Calculations on MoO2Cl2 adsorbed on a full inhibitor layer of trimethoxy(propyl)silane (bound by Si(nPr)(OMe)3 → SiC5H13O2* + CH2O* + ½ H2; 2.0 per nm²) on bare W(110) (1.48 nm² cell) with r2SCAN+rVV10 (remark: the adsorbed precursor is ionized, so this holds only at about one per cell; the reference layer relaxed to a lower form) yield a shortest distance from the molecule's Mo to an inhibitor's H of 3.06 Å, a height of the precursor Mo atom above the topmost heavy atom of the undisturbed layer of -0.9 Å and a net molecular charge in the adsorbed state (Bader partitioning) of -0.70 e.
With r2SCAN+rVV10, we obtain for MoO2Cl2 adsorbed on a full inhibitor layer of butyl(dimethylamino)dimethylsilane (bound by SiMe2(nBu)(NMe2) → SiC8H20N* + ½ H2; 2.0 per nm²) on bare molybdenum(110) (surface cell area 1.54 nm²) (remark: the adsorbed precursor is ionized, so this holds only at about one per cell) a shortest distance from the molecule's Mo to an inhibitor's H of 2.92 Å, a height of the precursor Mo atom above the topmost heavy atom of the undisturbed layer of -0.8 Å and a net molecular charge in the adsorbed state (Bader partitioning) of -0.70 e.
Calculations on MoO2Cl2 adsorbed on a full inhibitor layer of ethanethiol (bound by EtSH → C2H5S* + ½ H2; 5.0 per nm²) on bare TiN(100) (1.78 nm² cell) with r2SCAN+rVV10 yield a shortest distance from the molecule's Mo to an inhibitor's H of 3.21 Å, a height of the precursor Mo atom above the topmost heavy atom of the undisturbed layer of 2.8 Å and a net molecular charge in the adsorbed state (Bader partitioning) of -0.17 e.